Relaxed structures from a DFT study of Ge at the (11-22)[1-100] symmetric tilt grain boundary in hcp Ru

They can include metastable forms and reference structures, such as a clean host or a free molecule. Learned potentials proposed many of the starting structures, and made any amorphous part.

A periodic cell (GeRu175), relaxed in r2SCAN with the first 24 atoms held:
176
Lattice="9.3673 5.0477 0 0 10.0955 0 0 0 25.3809" pbc="T T T"
Ru 0.763 2.331 0
Ru 1.579 4.855 0
Ru 6.263 4.855 0
Ru 0.763 7.378 0
Ru 5.446 7.378 0
Ru 1.579 9.902 0
Ru 6.263 9.902 0
Ru 5.446 12.426 0
Ru 3.11 3.063 1.249
Ru 3.916 5.587 1.249
Ru 8.599 5.587 1.249
Ru 3.11 8.111 1.249
Ru 7.793 8.111 1.249
Ru 3.916 10.635 1.249
Ru 8.599 10.635 1.249
Ru 7.793 13.159 1.249
Ru 3.11 3.063 24.132
Ru 3.916 5.587 24.132
Ru 8.599 5.587 24.132
Ru 3.11 8.111 24.132
Ru 7.793 8.111 24.132
Ru 3.916 10.635 24.132
Ru 8.599 10.635 24.132
Ru 7.793 13.159 24.132
Ru 1.578 1.25 2.323
Ru 0.762 3.773 2.324
Ru 5.447 3.773 2.325
Ru 1.58 6.296 2.321
Ru 6.263 6.298 2.323
Ru 0.763 8.82 2.325
Ru 5.446 8.82 2.325
Ru 6.263 11.345 2.322
Ru 3.118 4.497 3.506
Ru 7.801 4.498 3.505
Ru 3.905 7.021 3.506
Ru 8.59 7.02 3.504
Ru 3.118 9.545 3.506
Ru 7.802 9.545 3.507
Ru 3.907 12.068 3.504
Ru 8.59 12.07 3.505
Ru 1.561 2.691 4.623
Ru 0.782 5.221 4.62
Ru 5.464 5.218 4.623
Ru 1.562 7.744 4.621
Ru 6.242 7.74 4.625
Ru 0.784 10.266 4.625
Ru 5.466 10.266 4.624
Ru 6.246 12.789 4.624
Ru 3.904 3.432 5.786
Ru 3.122 5.952 5.79
Ru 7.806 5.956 5.786
Ru 3.904 8.478 5.778
Ru 8.588 8.481 5.784
Ru 3.121 11.007 5.782
Ru 7.803 11.007 5.783
Ru 8.588 13.529 5.779
Ru 0.777 1.625 6.9
Ru 1.561 4.147 6.899
Ru 6.245 4.141 6.905
Ru 0.779 6.67 6.908
Ru 5.464 6.667 6.909
Ru 1.559 9.191 6.923
Ru 6.248 9.19 6.905
Ru 5.463 11.716 6.908
Ru 3.124 2.357 8.064
Ru 3.903 4.881 8.063
Ru 8.588 4.883 8.069
Ru 3.126 7.407 8.066
Ru 7.806 7.407 8.063
Ru 3.902 9.929 8.066
Ru 8.58 9.932 8.058
Ru 7.805 12.447 8.069
Ru 0.775 3.095 9.179
Ru 5.459 3.081 9.19
Ru 1.567 5.595 9.191
Ru 6.265 5.603 9.193
Ru 0.777 8.121 9.187
Ru 5.461 8.125 9.186
Ru 1.58 10.633 9.155
Ru 6.238 10.65 9.2
Ru 3.929 11.362 10.341
Ru 3.105 3.822 10.363
Ru 3.921 6.321 10.366
Ru 8.567 6.307 10.356
Ru 3.107 8.833 10.373
Ru 7.79 8.846 10.367
Ru 8.602 11.371 10.367
Ru 7.788 13.888 10.368
Ge 1.566 1.971 11.414
Ru 0.742 4.539 11.425
Ru 5.452 4.511 11.45
Ru 1.573 7.032 11.444
Ru 6.261 7.037 11.446
Ru 5.446 9.55 11.447
Ru 6.254 12.079 11.445
Ru 0.785 9.535 11.459
Ru 3.939 2.718 12.722
Ru 3.103 5.241 12.685
Ru 7.782 5.228 12.693
Ru 8.618 7.748 12.697
Ru 3.922 7.75 12.705
Ru 3.122 10.268 12.691
Ru 7.782 10.28 12.697
Ru 8.594 12.805 12.699
Ru 1.581 1.986 13.932
Ru 0.764 4.515 13.941
Ru 5.463 4.509 13.942
Ru 1.574 7.031 13.947
Ru 6.268 7.037 13.94
Ru 0.766 9.541 13.943
Ru 5.445 9.553 13.942
Ru 6.261 12.082 13.945
Ru 3.106 3.798 15.017
Ru 3.923 6.318 15.018
Ru 8.604 6.321 15.012
Ru 3.107 8.836 15.024
Ru 7.786 8.853 15.023
Ru 3.917 11.37 15.012
Ru 8.604 11.368 15.018
Ru 7.788 13.891 15.025
Ru 0.778 3.077 16.189
Ru 5.457 3.075 16.198
Ru 1.566 5.598 16.199
Ru 6.249 5.598 16.199
Ru 0.779 8.125 16.198
Ru 5.459 8.122 16.198
Ru 6.248 10.646 16.201
Ru 1.567 10.653 16.185
Ru 3.121 2.356 17.314
Ru 3.902 4.878 17.317
Ru 8.587 4.879 17.317
Ru 3.122 7.403 17.314
Ru 7.807 7.4 17.315
Ru 3.903 9.928 17.319
Ru 8.589 9.917 17.31
Ru 7.806 12.451 17.318
Ru 0.78 1.617 18.471
Ru 1.562 4.141 18.477
Ru 6.246 4.141 18.477
Ru 0.779 6.665 18.476
Ru 5.462 6.664 18.475
Ru 1.563 9.192 18.476
Ru 6.246 9.188 18.477
Ru 5.463 11.712 18.476
Ru 3.906 3.429 19.598
Ru 3.121 5.954 19.599
Ru 7.806 5.953 19.598
Ru 3.905 8.476 19.597
Ru 8.589 8.476 19.598
Ru 3.121 11.001 19.598
Ru 7.806 11 19.596
Ru 8.588 13.524 19.598
Ru 1.561 2.691 20.759
Ru 0.78 5.215 20.757
Ru 5.464 5.215 20.758
Ru 1.562 7.739 20.76
Ru 6.245 7.738 20.76
Ru 0.781 10.262 20.756
Ru 5.464 10.264 20.759
Ru 6.246 12.787 20.76
Ru 3.119 4.496 21.875
Ru 7.803 4.497 21.876
Ru 3.907 7.019 21.877
Ru 8.592 7.019 21.876
Ru 3.119 9.544 21.876
Ru 7.802 9.545 21.876
Ru 3.907 12.067 21.876
Ru 8.591 12.067 21.876
Ru 1.58 1.25 23.057
Ru 0.762 3.772 23.056
Ru 5.445 3.773 23.057
Ru 1.58 6.298 23.057
Ru 6.264 6.298 23.057
Ru 0.762 8.82 23.056
Ru 5.446 8.82 23.056
Ru 6.263 11.346 23.058

A periodic cell (GeRu175), relaxed in r2SCAN with the first 24 atoms held:
176
Lattice="9.3673 5.0477 0 0 10.0955 0 0 0 25.3809" pbc="T T T"
Ru 0.763 2.331 0
Ru 1.579 4.855 0
Ru 6.263 4.855 0
Ru 0.763 7.378 0
Ru 5.446 7.378 0
Ru 1.579 9.902 0
Ru 6.263 9.902 0
Ru 5.446 12.426 0
Ru 3.11 3.063 1.249
Ru 3.916 5.587 1.249
Ru 8.599 5.587 1.249
Ru 3.11 8.111 1.249
Ru 7.793 8.111 1.249
Ru 3.916 10.635 1.249
Ru 8.599 10.635 1.249
Ru 7.793 13.159 1.249
Ru 3.11 3.063 24.132
Ru 3.916 5.587 24.132
Ru 8.599 5.587 24.132
Ru 3.11 8.111 24.132
Ru 7.793 8.111 24.132
Ru 3.916 10.635 24.132
Ru 8.599 10.635 24.132
Ru 7.793 13.159 24.132
Ru 1.579 1.251 2.322
Ru 0.763 3.772 2.326
Ru 5.447 3.774 2.325
Ru 1.579 6.3 2.322
Ru 6.262 6.299 2.325
Ru 0.762 8.822 2.324
Ru 5.446 8.82 2.326
Ru 6.263 11.344 2.321
Ru 3.119 4.499 3.502
Ru 7.802 4.497 3.505
Ru 3.908 7.022 3.503
Ru 8.59 7.02 3.504
Ru 3.12 9.545 3.504
Ru 7.803 9.544 3.505
Ru 3.907 12.065 3.504
Ru 8.592 12.067 3.505
Ru 1.562 2.695 4.623
Ru 0.781 5.221 4.621
Ru 5.466 5.212 4.63
Ru 1.561 7.742 4.621
Ru 6.243 7.739 4.619
Ru 0.783 10.265 4.624
Ru 5.466 10.269 4.62
Ru 6.246 12.789 4.625
Ru 3.906 3.435 5.774
Ru 3.122 5.957 5.786
Ru 7.806 5.958 5.782
Ru 3.905 8.479 5.799
Ru 8.592 8.479 5.781
Ru 3.122 11.007 5.776
Ru 7.806 11.004 5.783
Ru 8.591 13.526 5.781
Ru 0.78 1.622 6.904
Ru 1.559 4.149 6.901
Ru 6.25 4.143 6.903
Ru 0.78 6.659 6.911
Ru 5.465 6.664 6.907
Ru 1.565 9.191 6.905
Ru 6.247 9.19 6.903
Ru 5.465 11.716 6.902
Ru 3.124 2.375 8.05
Ru 3.913 9.917 8.043
Ru 3.904 4.867 8.075
Ru 8.602 4.883 8.069
Ru 3.126 7.401 8.067
Ru 7.81 7.404 8.064
Ru 8.574 9.93 8.073
Ru 7.808 12.456 8.066
Ru 0.78 3.077 9.184
Ru 5.46 3.09 9.177
Ru 1.566 5.606 9.184
Ru 6.253 5.602 9.184
Ru 0.775 8.124 9.185
Ru 5.466 8.112 9.184
Ru 1.55 10.643 9.181
Ru 6.259 10.635 9.168
Ru 3.098 3.82 10.355
Ru 3.926 6.316 10.37
Ru 8.607 6.325 10.364
Ru 3.114 8.823 10.39
Ru 7.792 8.845 10.367
Ge 3.915 11.374 10.38
Ru 8.603 11.368 10.367
Ru 7.793 13.891 10.368
Ru 1.557 1.969 11.444
Ru 0.77 4.509 11.442
Ru 5.454 4.513 11.445
Ru 1.576 7.038 11.448
Ru 6.265 7.031 11.45
Ru 0.767 9.55 11.441
Ru 5.461 9.524 11.43
Ru 6.29 12.094 11.466
Ru 3.92 2.715 12.724
Ru 3.11 5.236 12.691
Ru 7.791 5.234 12.698
Ru 3.928 7.768 12.687
Ru 8.627 7.75 12.683
Ru 3.107 10.264 12.724
Ru 7.787 10.278 12.699
Ru 8.592 12.797 12.679
Ru 1.583 1.979 13.945
Ru 0.77 4.507 13.942
Ru 5.459 4.507 13.946
Ru 1.569 7.022 13.939
Ru 6.262 7.03 13.942
Ru 0.759 9.548 13.946
Ru 5.446 9.547 13.943
Ru 6.254 12.076 13.957
Ru 3.114 3.79 15.007
Ru 3.926 6.32 15.024
Ru 8.604 6.317 15.02
Ru 3.103 8.845 15.01
Ru 7.793 8.838 15.012
Ru 3.924 11.364 15.023
Ru 8.61 11.364 15.024
Ru 7.788 13.891 15.018
Ru 0.777 3.07 16.196
Ru 5.462 3.072 16.205
Ru 1.569 5.591 16.197
Ru 6.252 5.596 16.201
Ru 0.778 8.118 16.198
Ru 5.462 8.117 16.199
Ru 1.565 10.641 16.2
Ru 6.25 10.638 16.2
Ru 3.123 2.35 17.316
Ru 3.903 4.878 17.317
Ru 8.589 4.875 17.317
Ru 3.123 7.398 17.316
Ru 7.807 7.401 17.316
Ru 3.904 9.922 17.319
Ru 8.588 9.925 17.317
Ru 7.807 12.446 17.316
Ru 0.78 1.614 18.476
Ru 1.563 4.138 18.476
Ru 6.249 4.138 18.478
Ru 0.78 6.662 18.477
Ru 5.463 6.663 18.477
Ru 1.563 9.184 18.476
Ru 6.247 9.185 18.478
Ru 5.463 11.711 18.478
Ru 3.906 3.427 19.6
Ru 3.122 5.95 19.599
Ru 7.807 5.951 19.598
Ru 3.905 8.475 19.598
Ru 8.59 8.474 19.6
Ru 3.123 10.998 19.598
Ru 7.806 10.998 19.598
Ru 8.589 13.522 19.599
Ru 1.563 2.689 20.759
Ru 0.781 5.213 20.759
Ru 5.465 5.213 20.76
Ru 1.562 7.737 20.761
Ru 6.246 7.737 20.76
Ru 0.781 10.261 20.759
Ru 5.465 10.261 20.759
Ru 6.246 12.784 20.761
Ru 3.12 4.495 21.876
Ru 7.803 4.495 21.876
Ru 3.908 7.018 21.878
Ru 8.592 7.019 21.878
Ru 3.12 9.542 21.875
Ru 7.803 9.543 21.876
Ru 3.908 12.066 21.877
Ru 8.592 12.066 21.877
Ru 1.58 1.249 23.059
Ru 0.762 3.772 23.057
Ru 5.446 3.771 23.057
Ru 1.581 6.297 23.058
Ru 6.263 6.297 23.058
Ru 0.763 8.82 23.057
Ru 5.445 8.819 23.056
Ru 6.264 11.344 23.058

A periodic cell (GeRu175), relaxed in r2SCAN with the first 24 atoms held:
176
Lattice="9.3673 5.0477 0 0 10.0955 0 0 0 25.3809" pbc="T T T"
Ru 0.763 2.331 0
Ru 1.579 4.855 0
Ru 6.263 4.855 0
Ru 0.763 7.378 0
Ru 5.446 7.378 0
Ru 1.579 9.902 0
Ru 6.263 9.902 0
Ru 5.446 12.426 0
Ru 3.11 3.063 1.249
Ru 3.916 5.587 1.249
Ru 8.599 5.587 1.249
Ru 3.11 8.111 1.249
Ru 7.793 8.111 1.249
Ru 3.916 10.635 1.249
Ru 8.599 10.635 1.249
Ru 7.793 13.159 1.249
Ru 3.11 3.063 24.132
Ru 3.916 5.587 24.132
Ru 8.599 5.587 24.132
Ru 3.11 8.111 24.132
Ru 7.793 8.111 24.132
Ru 3.916 10.635 24.132
Ru 8.599 10.635 24.132
Ru 7.793 13.159 24.132
Ru 1.579 1.25 2.32
Ru 0.761 3.767 2.324
Ru 5.447 3.771 2.325
Ru 1.579 6.297 2.318
Ru 6.262 6.297 2.321
Ru 0.762 8.823 2.323
Ru 5.444 8.819 2.326
Ru 6.263 11.344 2.321
Ru 3.119 4.497 3.506
Ru 7.803 4.497 3.503
Ru 3.909 7.02 3.503
Ru 8.591 7.021 3.502
Ru 3.118 9.545 3.504
Ru 7.802 9.545 3.508
Ru 3.905 12.066 3.506
Ru 8.588 12.061 3.51
Ru 1.56 2.697 4.617
Ru 0.78 5.223 4.613
Ru 5.464 5.216 4.622
Ru 1.562 7.74 4.622
Ru 6.246 7.739 4.621
Ru 0.784 10.263 4.642
Ru 5.465 10.263 4.622
Ru 6.244 12.789 4.622
Ru 3.907 3.431 5.78
Ru 3.13 5.961 5.779
Ru 7.809 5.956 5.783
Ru 3.905 8.47 5.786
Ru 8.587 8.48 5.781
Ru 3.119 11.006 5.786
Ru 7.8 11.006 5.78
Ru 8.588 13.522 5.783
Ru 0.769 1.602 6.886
Ru 6.247 4.141 6.905
Ru 1.57 4.165 6.883
Ru 0.782 6.653 6.916
Ru 5.478 6.667 6.916
Ru 1.563 9.183 6.908
Ru 6.246 9.192 6.904
Ru 5.447 11.716 6.914
Ru 7.794 7.391 8.049
Ru 3.152 2.35 8.067
Ru 3.906 4.877 8.065
Ru 8.587 4.867 8.073
Ru 3.128 7.408 8.064
Ru 3.906 9.917 8.069
Ru 8.586 9.944 8.053
Ru 7.806 12.456 8.067
Ge 0.757 3.058 9.14
Ru 5.463 3.071 9.189
Ru 1.571 5.618 9.175
Ru 6.251 5.593 9.187
Ru 0.775 8.117 9.189
Ru 5.464 8.117 9.188
Ru 1.573 10.614 9.201
Ru 6.248 10.642 9.185
Ru 3.128 3.788 10.366
Ru 3.92 6.318 10.364
Ru 8.6 6.293 10.381
Ru 3.107 8.835 10.375
Ru 7.764 8.856 10.389
Ru 3.93 11.362 10.374
Ru 8.607 11.373 10.369
Ru 7.789 13.881 10.376
Ru 1.576 1.988 11.444
Ru 0.754 4.475 11.444
Ru 5.428 4.499 11.438
Ru 1.571 7.022 11.448
Ru 6.253 7.019 11.447
Ru 5.471 9.54 11.438
Ru 0.767 9.56 11.445
Ru 6.261 12.07 11.445
Ru 3.931 2.709 12.703
Ru 3.108 5.232 12.697
Ru 7.789 5.233 12.695
Ru 3.922 7.765 12.691
Ru 8.602 7.752 12.704
Ru 3.101 10.286 12.696
Ru 7.789 10.28 12.696
Ru 8.608 12.805 12.7
Ru 1.577 1.98 13.938
Ru 0.77 4.512 13.931
Ru 5.458 4.505 13.939
Ru 1.575 7.029 13.941
Ru 6.258 7.03 13.942
Ru 0.775 9.552 13.946
Ru 5.449 9.554 13.942
Ru 6.265 12.076 13.943
Ru 3.107 3.796 15.016
Ru 3.923 6.317 15.019
Ru 8.607 6.32 15.018
Ru 3.105 8.841 15.017
Ru 7.791 8.842 15.019
Ru 3.923 11.367 15.018
Ru 8.609 11.369 15.023
Ru 7.792 13.889 15.016
Ru 0.781 3.073 16.186
Ru 5.462 3.074 16.197
Ru 1.567 5.598 16.2
Ru 6.251 5.596 16.198
Ru 0.779 8.12 16.198
Ru 5.462 8.121 16.196
Ru 1.566 10.643 16.203
Ru 6.251 10.643 16.198
Ru 3.125 2.353 17.314
Ru 3.904 4.877 17.315
Ru 8.589 4.876 17.317
Ru 3.126 7.403 17.316
Ru 7.809 7.401 17.314
Ru 3.906 9.926 17.316
Ru 8.589 9.925 17.316
Ru 7.807 12.449 17.317
Ru 0.779 1.616 18.476
Ru 1.563 4.139 18.474
Ru 6.247 4.139 18.477
Ru 0.78 6.663 18.477
Ru 5.465 6.664 18.475
Ru 1.563 9.187 18.476
Ru 6.248 9.187 18.476
Ru 5.464 11.712 18.476
Ru 3.906 3.428 19.598
Ru 3.123 5.952 19.597
Ru 7.807 5.953 19.598
Ru 3.906 8.475 19.599
Ru 8.59 8.476 19.598
Ru 3.123 11 19.597
Ru 7.806 11 19.597
Ru 8.59 13.523 19.598
Ru 1.563 2.691 20.759
Ru 0.782 5.215 20.758
Ru 5.465 5.214 20.758
Ru 1.563 7.738 20.76
Ru 6.246 7.738 20.76
Ru 0.782 10.263 20.757
Ru 5.465 10.262 20.758
Ru 6.246 12.786 20.76
Ru 3.119 4.496 21.875
Ru 7.803 4.496 21.875
Ru 3.908 7.019 21.876
Ru 8.592 7.019 21.877
Ru 3.119 9.544 21.876
Ru 7.803 9.544 21.875
Ru 3.909 12.066 21.877
Ru 8.592 12.067 21.876
Ru 1.58 1.25 23.057
Ru 0.762 3.772 23.056
Ru 5.446 3.772 23.057
Ru 1.579 6.298 23.058
Ru 6.263 6.298 23.057
Ru 0.762 8.821 23.056
Ru 5.446 8.82 23.056
Ru 6.263 11.345 23.058

A periodic cell (GeRu175), relaxed in r2SCAN with the first 24 atoms held:
176
Lattice="9.3673 5.0477 0 0 10.0955 0 0 0 25.3809" pbc="T T T"
Ru 0.763 2.331 0
Ru 1.579 4.855 0
Ru 6.263 4.855 0
Ru 0.763 7.378 0
Ru 5.446 7.378 0
Ru 1.579 9.902 0
Ru 6.263 9.902 0
Ru 5.446 12.426 0
Ru 3.11 3.063 1.249
Ru 3.916 5.587 1.249
Ru 8.599 5.587 1.249
Ru 3.11 8.111 1.249
Ru 7.793 8.111 1.249
Ru 3.916 10.635 1.249
Ru 8.599 10.635 1.249
Ru 7.793 13.159 1.249
Ru 3.11 3.063 24.132
Ru 3.916 5.587 24.132
Ru 8.599 5.587 24.132
Ru 3.11 8.111 24.132
Ru 7.793 8.111 24.132
Ru 3.916 10.635 24.132
Ru 8.599 10.635 24.132
Ru 7.793 13.159 24.132
Ru 1.579 1.249 2.323
Ru 0.762 3.771 2.325
Ru 5.446 3.771 2.326
Ru 1.579 6.297 2.321
Ru 6.264 6.296 2.322
Ru 0.763 8.818 2.325
Ru 5.447 8.82 2.326
Ru 6.264 11.345 2.322
Ru 3.119 4.496 3.505
Ru 7.803 4.496 3.506
Ru 3.907 7.018 3.504
Ru 8.591 7.018 3.504
Ru 3.118 9.545 3.507
Ru 7.802 9.543 3.506
Ru 3.907 12.067 3.504
Ru 8.59 12.066 3.504
Ru 1.562 2.691 4.623
Ru 0.783 5.217 4.624
Ru 5.466 5.217 4.625
Ru 1.562 7.741 4.624
Ru 6.244 7.74 4.625
Ru 0.782 10.264 4.624
Ru 5.466 10.263 4.625
Ru 6.245 12.786 4.622
Ru 3.905 3.428 5.784
Ru 3.123 5.956 5.783
Ru 7.805 5.955 5.783
Ru 3.907 8.478 5.78
Ru 8.589 8.478 5.783
Ru 3.124 11.002 5.785
Ru 7.806 11.001 5.784
Ru 8.59 13.524 5.783
Ru 0.78 1.617 6.909
Ru 1.565 4.142 6.906
Ru 6.246 4.14 6.91
Ru 0.781 6.667 6.906
Ru 5.463 6.66 6.91
Ru 1.563 9.19 6.905
Ru 6.246 9.187 6.905
Ru 5.465 11.716 6.905
Ru 3.124 2.357 8.064
Ru 3.903 4.876 8.066
Ru 8.586 4.876 8.064
Ru 3.124 7.401 8.067
Ru 7.81 7.404 8.067
Ru 3.903 9.931 8.082
Ru 8.591 9.923 8.064
Ru 7.808 12.45 8.065
Ru 0.779 3.078 9.187
Ru 5.467 3.076 9.188
Ru 1.566 5.597 9.184
Ru 6.252 5.598 9.183
Ru 0.782 8.116 9.183
Ru 5.462 8.119 9.185
Ru 1.569 10.648 9.184
Ru 6.248 10.648 9.183
Ru 3.929 11.352 10.343
Ru 3.101 3.805 10.382
Ru 3.922 6.308 10.375
Ru 8.621 6.327 10.369
Ru 3.11 8.836 10.366
Ru 7.792 8.848 10.366
Ru 8.598 11.374 10.374
Ru 7.795 13.9 10.369
Ru 1.53 1.972 11.449
Ru 0.766 4.514 11.44
Ru 5.469 4.518 11.425
Ru 1.576 7.033 11.437
Ru 6.261 7.032 11.437
Ru 0.771 9.548 11.44
Ru 5.458 9.54 11.444
Ru 6.28 12.071 11.43
Ge 3.971 2.644 12.691
Ru 7.802 5.24 12.691
Ru 3.108 5.253 12.691
Ru 3.914 7.759 12.692
Ru 8.597 7.77 12.692
Ru 3.117 10.271 12.692
Ru 7.792 10.286 12.692
Ru 8.615 12.808 12.692
Ru 1.533 1.975 13.932
Ru 0.765 4.515 13.942
Ru 1.579 7.034 13.944
Ru 6.264 7.034 13.946
Ru 0.772 9.548 13.941
Ru 5.458 9.54 13.938
Ru 5.47 4.517 13.956
Ru 6.282 12.072 13.953
Ru 3.101 3.806 15.001
Ru 3.924 6.307 15.006
Ru 8.623 6.326 15.013
Ru 3.11 8.835 15.018
Ru 7.792 8.848 15.018
Ru 3.93 11.351 15.039
Ru 8.599 11.374 15.008
Ru 7.796 13.899 15.015
Ru 0.779 3.078 16.196
Ru 5.466 3.077 16.194
Ru 1.567 5.597 16.199
Ru 6.252 5.598 16.197
Ru 0.781 8.115 16.199
Ru 5.461 8.119 16.197
Ru 1.569 10.648 16.197
Ru 6.248 10.648 16.2
Ru 3.124 2.358 17.317
Ru 3.904 4.877 17.316
Ru 8.588 4.878 17.317
Ru 3.125 7.401 17.314
Ru 7.81 7.404 17.314
Ru 3.904 9.932 17.299
Ru 8.592 9.925 17.317
Ru 7.808 12.451 17.316
Ru 0.78 1.619 18.474
Ru 1.566 4.144 18.476
Ru 6.247 4.142 18.472
Ru 0.781 6.669 18.476
Ru 5.463 6.661 18.471
Ru 1.564 9.192 18.476
Ru 6.247 9.188 18.476
Ru 5.464 11.717 18.477
Ru 3.906 3.429 19.596
Ru 3.124 5.956 19.599
Ru 7.806 5.953 19.598
Ru 3.907 8.479 19.601
Ru 8.59 8.477 19.598
Ru 3.125 11.002 19.596
Ru 7.806 11 19.598
Ru 8.591 13.524 19.598
Ru 1.563 2.691 20.76
Ru 0.782 5.216 20.758
Ru 5.466 5.216 20.758
Ru 1.563 7.741 20.758
Ru 6.246 7.74 20.758
Ru 0.781 10.263 20.758
Ru 5.466 10.262 20.756
Ru 6.247 12.787 20.76
Ru 3.119 4.497 21.875
Ru 7.803 4.497 21.875
Ru 3.908 7.019 21.877
Ru 8.592 7.02 21.876
Ru 3.121 9.545 21.874
Ru 7.802 9.544 21.875
Ru 3.909 12.067 21.876
Ru 8.592 12.067 21.876
Ru 1.58 1.25 23.057
Ru 0.763 3.773 23.056
Ru 5.446 3.771 23.056
Ru 1.581 6.298 23.058
Ru 6.263 6.298 23.058
Ru 0.763 8.82 23.056
Ru 5.446 8.821 23.055
Ru 6.263 11.347 23.057

A slab (GeRu176, net moment 0.1 μB), relaxed in r2SCAN with the first 24 atoms held:
177
Lattice="9.3673 5.0477 0 0 10.0955 0 0 0 36.82" pbc="T T F"
Ru 3.11 3.058 16.586
Ru 3.917 5.582 16.586
Ru 8.601 5.582 16.586
Ru 3.11 8.106 16.586
Ru 7.793 8.106 16.586
Ru 3.917 10.629 16.586
Ru 8.601 10.63 16.586
Ru 7.793 13.153 16.586
Ru 0.765 2.327 17.836
Ru 1.579 4.851 17.836
Ru 6.262 4.851 17.836
Ru 0.765 7.375 17.836
Ru 5.448 7.375 17.836
Ru 1.579 9.899 17.836
Ru 6.262 9.899 17.836
Ru 5.448 12.423 17.836
Ru 3.112 3.066 19.086
Ru 3.915 5.59 19.086
Ru 8.599 5.59 19.086
Ru 3.112 8.114 19.086
Ru 7.795 8.114 19.086
Ru 3.915 10.637 19.086
Ru 8.599 10.637 19.086
Ru 7.795 13.161 19.086
Ge 3.961 2.712 5.44
Ru 1.583 1.976 6.443
Ru 5.484 4.55 6.448
Ru 0.787 4.533 6.483
Ru 1.537 7.04 6.5
Ru 6.232 7.031 6.496
Ru 5.479 9.506 6.494
Ru 0.802 9.557 6.49
Ru 6.221 12.066 6.477
Ru 3.105 3.839 7.53
Ru 3.893 6.327 7.48
Ru 8.569 6.335 7.46
Ru 3.142 8.839 7.477
Ru 7.829 8.86 7.476
Ru 3.888 11.345 7.482
Ru 8.573 11.381 7.471
Ru 7.812 13.901 7.451
Ru 0.769 3.062 8.617
Ru 5.455 3.065 8.629
Ru 0.76 8.116 8.646
Ru 1.581 10.634 8.631
Ru 6.251 10.628 8.63
Ru 1.562 5.601 8.655
Ru 6.272 5.593 8.663
Ru 5.455 8.102 8.653
Ru 3.138 2.359 9.762
Ru 3.905 4.888 9.779
Ru 8.576 4.882 9.755
Ru 3.125 7.408 9.768
Ru 7.816 7.402 9.759
Ru 3.898 9.92 9.782
Ru 8.581 9.928 9.762
Ru 7.81 12.454 9.755
Ru 0.781 1.607 10.92
Ru 1.562 4.13 10.926
Ru 6.245 4.128 10.923
Ru 0.777 6.658 10.934
Ru 5.466 6.656 10.935
Ru 1.564 9.18 10.932
Ru 6.25 9.181 10.936
Ru 5.461 11.701 10.923
Ru 3.905 3.426 12.056
Ru 3.122 5.952 12.055
Ru 7.807 5.95 12.051
Ru 3.907 8.475 12.057
Ru 8.591 8.473 12.052
Ru 3.119 10.997 12.057
Ru 7.807 10.998 12.052
Ru 8.587 13.523 12.051
Ru 1.56 2.684 13.207
Ru 0.782 5.209 13.209
Ru 5.468 5.208 13.21
Ru 1.56 7.733 13.212
Ru 6.246 7.731 13.209
Ru 0.781 10.257 13.207
Ru 5.466 10.259 13.211
Ru 6.245 12.779 13.208
Ru 3.118 4.489 14.332
Ru 7.802 4.489 14.331
Ru 3.91 7.013 14.335
Ru 8.592 7.012 14.332
Ru 3.119 9.538 14.332
Ru 7.803 9.54 14.332
Ru 3.909 12.06 14.332
Ru 8.593 12.061 14.332
Ru 1.579 1.244 15.514
Ru 0.765 3.767 15.511
Ru 5.448 3.768 15.51
Ru 1.58 6.293 15.513
Ru 6.264 6.293 15.515
Ru 0.764 8.816 15.512
Ru 5.449 8.817 15.511
Ru 6.263 11.341 15.512
Ru 1.581 1.254 20.162
Ru 0.763 3.777 20.163
Ru 5.446 3.777 20.164
Ru 1.581 6.302 20.163
Ru 6.264 6.301 20.162
Ru 0.762 8.824 20.164
Ru 5.446 8.825 20.164
Ru 6.264 11.349 20.162
Ru 3.121 4.498 21.344
Ru 7.805 4.497 21.344
Ru 3.908 7.021 21.343
Ru 8.592 7.021 21.343
Ru 3.121 9.545 21.344
Ru 7.805 9.545 21.344
Ru 3.908 12.069 21.342
Ru 8.591 12.069 21.343
Ru 1.563 2.693 22.461
Ru 0.782 5.217 22.462
Ru 5.466 5.217 22.462
Ru 1.563 7.74 22.461
Ru 6.247 7.74 22.461
Ru 0.782 10.265 22.462
Ru 5.466 10.265 22.461
Ru 6.247 12.788 22.461
Ru 3.906 3.427 23.618
Ru 3.122 5.951 23.62
Ru 7.806 5.951 23.619
Ru 3.906 8.475 23.618
Ru 8.59 8.475 23.619
Ru 3.122 10.999 23.62
Ru 7.806 10.999 23.62
Ru 8.59 13.523 23.618
Ru 0.784 1.631 24.754
Ru 1.56 4.155 24.753
Ru 6.243 4.155 24.753
Ru 0.784 6.679 24.754
Ru 5.467 6.679 24.754
Ru 1.56 9.202 24.753
Ru 6.243 9.202 24.753
Ru 5.467 11.727 24.754
Ru 3.12 2.345 25.89
Ru 3.908 4.868 25.89
Ru 8.591 4.868 25.89
Ru 3.12 7.392 25.89
Ru 7.804 7.392 25.89
Ru 3.908 9.916 25.89
Ru 8.591 9.916 25.89
Ru 7.804 12.44 25.89
Ru 0.791 3.091 27.05
Ru 5.474 3.091 27.05
Ru 1.554 5.615 27.052
Ru 6.237 5.615 27.052
Ru 0.791 8.139 27.05
Ru 5.474 8.139 27.05
Ru 1.554 10.663 27.052
Ru 6.238 10.663 27.052
Ru 3.105 3.794 28.171
Ru 3.923 6.319 28.172
Ru 8.606 6.319 28.172
Ru 3.105 8.842 28.171
Ru 7.789 8.842 28.171
Ru 3.923 11.366 28.172
Ru 8.606 11.366 28.172
Ru 7.789 13.889 28.171
Ru 1.545 2.013 29.343
Ru 0.8 4.538 29.342
Ru 5.484 4.538 29.342
Ru 1.546 7.061 29.343
Ru 6.229 7.061 29.343
Ru 0.8 9.585 29.342
Ru 5.484 9.586 29.342
Ru 6.229 12.109 29.343
Ru 3.881 2.729 30.319
Ru 3.148 5.249 30.32
Ru 7.831 5.249 30.32
Ru 3.881 7.777 30.319
Ru 8.564 7.777 30.319
Ru 3.148 10.297 30.32
Ru 7.831 10.296 30.32
Ru 8.564 12.825 30.319
